{"compound": "MgNi2Al", "space_group": "P4/mmm", "system": "(110) surface, 6.1 Å film", "method": "PBEsol", "surface formation energy [J/m²]": 1.62}
{"compound": "TiZn", "space_group": "P4/mmm", "method": "MS-B86bl", "remark": "doubtful: it includes the strain energy of another functional's geometry", "enthalpy of formation [eV per atom]": -0.22}
{"compound": "titanium nickel silicide (TiNiSi4)", "space_group": "C2/m", "system": "V_Ni[0], 36-atom cell", "method": "HSE06", "density of states within about 0.4 eV of the Fermi energy [states/eV per atom]": 0.267}
{"compound": "In2Ga6P7As", "space_group": "Cm", "system": "V_Ga[0] (site 2 of 4), 32-atom cell, from the pure elements", "method": "r²SCAN+D3(BJ)", "formation energy E_f [eV]": 4.13}
{"compound": "BaTa2O6", "space_group": "P4/mmm", "system": "neutral Ta vacancy, 36-atom cell", "method": "optB88-vdW", "remark": "doubtful", "total magnetization of the cell [Bohr magnetons]": 0.124, "max. atomic spin moment m_s [Bohr magnetons]": 0.019}
{"compound": "gallium aluminum arsenide (GaAlAs2)", "space_group": "P1", "method": "PBEsol", "unit-cell parameter a [Å]": 4.013, "cell parameter along the b axis [Å]": 6.952, "c-axis length [Å]": 10.60}
{"compound": "TaFeRhZn", "space_group": "F-43m", "system": "(110) surface, 6.4 Å film", "method": "PBEsol", "remark": "doubtful", "net magnetic moment μ [μ_B/atom]": 0.19}
{"compound": "V-Mo compound VMo2", "space_group": "I4/mmm", "system": "v_Mo[0], 27-atom cell, Mo-rich", "method": "PET-OMat-S (machine-learned potential)", "formation energy E_f [eV]": 3.71}